Compound	Symmetry	Method	Volume [Å3/atom]
AlPt4Zn3	I4/mmm	SevenNet-l3i5 (machine-learned potential)	14.6